Ti (No. 194), freestanding (0001) thin film (t = 1.39 nm), 6 atomic layers by PBEsol on rescaled r²SCAN geometries (remark: functionals differ widely on its moments) -> density of states at the Fermi level 1.32 states/(eV atom)
reaction AlH(CH3)2* → AlH(CH3)* + CH3* on Al/Ni-terminated NiAl(110) precovered with 3.0 (EtCp) per nm², 1.64 nm² cell by harmonic transition-state theory on RPBE//rev-vdW-DF2 (remark: the saddle has no imaginary mode on a rigid slab; any barrier to entering the layer is left out) -> log10 of the reaction probability per collision from the gas (300 °C, if the layer doesn't block it) -8.6
the reaction Ru(dmbd)(CO)3* → Ru(CO)3* + dmbd* on Al-terminated RuAl(100) precovered with 22.3 Ru per nm², 1.61 nm² cell, dmbd: 2,3-dimethylbutadiene by harmonic transition-state theory on r²SCAN+rVV10//rev-vdW-DF2 (remark: the same calculation in rev-vdW-DF2 missed its lab check on clean surfaces' barriers; may include the slab's own magnetism; an adsorbed state may be short-lived; it may split as it lands; the surface itself rearranges; the layer rearranges into a higher form than its reference, and a lower one may exist; the search may have missed a lower arrangement of the layer; no saddle was found on the path; may be too fast, as any rise to the separated fragments isn't counted) -> log10 of the forward rate constant in s⁻¹ (200 °C) 11.4, log10 of the forward rate constant in s⁻¹ (300 °C) 11.8, log10 of the forward rate constant in s⁻¹ (400 °C) 12.1
amorphous In-Zn-O with In:Zn = 1:2, Zn atom (bonded to 4 O; 2.89 Å from the defect) at an O vacancy (charge 0; the missing O was bonded to 2 In and 2 Zn; nearest metals Zn at 1.5 Å, Zn at 1.6 Å, In at 2.3 Å, In at 2.6 Å and Zn at 2.9 Å) by r2SCAN (remark: such values missed their lab check; a learned potential made the glass) -> quadrupole coupling C_Q of ⁶⁷Zn -29.4 MHz, field-gradient asymmetry η 0.86
reaction cyclo[CH2CH2CH2CH2CH]* → cyclo[CH2CH2CH2CHCH]* + H* on Si/Ti-terminated C54-TiSi2(131) (axes a < b < c) by rev-vdW-DF2 (remark: not checked against measurements) -> reaction energy (each species adsorbed separately) 0.27 eV
CuBe (Pm-3m), in shear on (110) along [1-11], other stresses relaxed by r2SCAN (remark: this method missed its lab check; the structure may change to another form before the highest stress) -> ideal shear strength (first peak of the true stress) 5.49 GPa, ratio of the ideal strength to the shear modulus 0.104
CuAl2 (I4/mcm), Mn-Mn pair (Mn on Cu's site), θ phase structure, 96-site supercell, 2.33 Å apart, on lattice sites 2.40 Å apart, sharing 4 host neighbours, antiparallel moments by r2SCAN (remark: not checked against measurements; the functionals find different magnetic states) -> energy of another magnetic state above this one (with parallel moments) 0.024 eV
short-circuited MoN(0001)/Hf0.5Zr0.5O2(001)/MoN(0001) capacitor with a polar Pca2_1 film and N-terminated electrodes, 8 cation planes thick, ordered alloy, NiAs-type MoN strained to fit the film, abrupt single-domain model, polarization counted from cubic fluorite by PBEsol on r²SCAN+rVV10 geometries (remark: the same calculation in r2SCAN+rVV10 missed its lab check; the electrode is strained by up to 8.1%; an electrode reconstructed; includes any change in the interface's bonding) -> change in the electron barrier on polarization switching (pointing away from the electrode minus toward it) -0.68 eV
α-quartz SiO2(10-10) with 7.6 vicinal silanols per nm², C atom (bonded to 3 H and Al; C-Al 1.96 Å) of intact adsorbed AlMe2Cl, coverage 0.76 per nm² by HSE06 ΔSCF on r²SCAN+rVV10 geometries (remark: not checked against measurements) -> core-level C 1s binding-energy shift (relative to C bonded to 3 H and Al in gaseous AlMe2Cl) -0.97 eV
surface-hydroxylated (0001) α-Al2O3 (areal density of bridging OH = 15.3 nm⁻²), C atom (in a molecule with no bond to the surface; bonded to 3 H and C; one of 2 alike) of intact adsorbed Hf(MeCp)2Me(OMe), coverage 0.73 per nm² by HSE06 ΔSCF on r²SCAN+rVV10 geometries (remark: not checked against measurements) -> core-level C 1s binding-energy shift (relative to C bonded to 3 H and C in gaseous Hf(MeCp)2Me(OMe)) -1.00 eV
Si, defect pair of gold at a substitutional site and sodium in an interstitial position, charge +1, spin 1/2, about Cs symmetry, nucleus: Si with 4 Si at 2.35 to 2.44 Å and 1 Na at 2.79 Å, 4.55 Å from the atom with the most spin, mean of 2 alike by r²SCAN on HSE06 geometries (remark: the ground state is unsure; the isotropic part lacks core polarization) -> isotropic ²⁹Si hyperfine coupling a -12.8 MHz, axial ²⁹Si hyperfine coupling b (A∥ = a + 2b) -2.85 MHz
Al(CH3)3* → Al(CH3)2* + CH3* over CoAl(110) terminated by Al and Co, CH3 precoverage 6.6 nm⁻², 0.91 nm² cell by harmonic transition-state theory on optB88-vdW//rev-vdW-DF2 (remark: the same calculation in rev-vdW-DF2 missed its lab check on clean surfaces' barriers; the layer rearranges into a higher form than its reference, and a lower one may exist; only an estimate, as no saddle converged; DFT didn't follow the whole path) -> log10 of the forward rate constant in s⁻¹ (200 °C) -11.1, log10 of the forward rate constant in s⁻¹ (300 °C) -7.5, log10 of the forward rate constant in s⁻¹ (400 °C) -4.9, log10 of the reaction probability per collision from the gas (300 °C, if the layer doesn't block it) -18.7
reactant complex of the gas-phase abstraction Pt(CH3)2(cod) + O → Pt(cyclo[CH2CH2CHCHCH2CHCHCH])(CH3)2 + OH, triplet; cod: 1,5-cyclooctadiene by ωB97X-D3(BJ) -> C-H distance (bond that the reaction breaks) 1.10 Å, C-H Mayer bond order (bond that the reaction breaks) 0.92, O-H distance (bond that the reaction forms) 2.50 Å, O-H Mayer bond order (bond that the reaction forms) 0.00
reaction Ru(dmbd)(CO)3* + O* → Ru(dmbd)(CO)2* + CO2* on Ru(10-15) precovered with 5.9 O per nm², 1.69 nm² cell, dmbd: 2,3-dimethylbutadiene by rev-vdW-DF2 (remark: this method missed its lab check on clean surfaces' barriers; the layer rearranges into a higher form than its reference, and a lower one may exist; the search may have missed a lower arrangement of the layer) -> activation barrier from the separately adsorbed reactants 1.15 eV
Ge (No. 227), undissociated screw dislocation with interstitial C at its core,, Burgers vector 1/2⟨110⟩, line along ⟨110⟩, core structure: glide set, reconstructed with a double period, one defect per 16.1 Å of line by r2SCAN -> distance from C to its nearest atom (at the core, charge 0) 2.01 Å, Löwdin charge of C (at the core, charge 0) -0.68 e, distance of its best site from the core's centre (charge 0) 1.1 Å, excess Voronoi volume of its best site in the clean core (charge 0) 3.8 %
interstitial O near the interface of amorphous ZrO2 on amorphous Al2O3, 2.7 Å into the amorphous ZrO2 from interface 1, bonded to 1 Al + 1 O at charge +2, bonded to 3 Al at charge -2 by HSE06 (remark: one site in one model; a metastable level; includes a wider rearrangement of the stack; not converged with the cell's size; its depth differs with its charge; this method missed its lab check) -> transition level above valence band of amorphous ZrO2 (-1/-2) 1.40 eV, transition level below conduction band of amorphous ZrO2 (-1/-2) 3.66 eV, transition level above valence band of amorphous Al2O3 (-1/-2) 1.45 eV, transition level below conduction band of amorphous Al2O3 (-1/-2) 3.99 eV